Re on C's site in C (space group Fd-3m) (charge +1, 2 unpaired electrons, no free-carrier scattering, 1e20 defects/cm³) was studied in PBEsol (partly with r²SCAN force constants) + T-matrix and Boltzmann transport (remark: the same calculation in r2SCAN missed its lab check on dopants that give free carriers; leaves out scattering by the defect's spin or reorientation; from a small supercell, whose images affect the defect strongly), where its phonon heat conductivity at a temperature of 200 K equals 441 W m⁻¹ K⁻¹, its phonon heat conductivity at a temperature of 400 K equals 400 W m⁻¹ K⁻¹ and its phonon heat conductivity at a temperature of 600 K equals 372 W m⁻¹ K⁻¹. Fe on Ga's site in α-Ga2O3 (space group R-3c) (charge +2, 3 unpaired electrons, no free-carrier scattering, 1e20 defects/cm³, averaged over directions) was studied in r²SCAN + T-matrix and Boltzmann transport (remark: this method missed its lab check on dopants that give free carriers; the defect's scattering is probably a little low; leaves out scattering by the defect's spin or reorientation), where its phonon heat conductivity at a temperature of 200 K equals 23.9 W m⁻¹ K⁻¹, its phonon heat conductivity at a temperature of 400 K equals 10.9 W m⁻¹ K⁻¹ and its phonon heat conductivity at a temperature of 600 K equals 7.22 W m⁻¹ K⁻¹.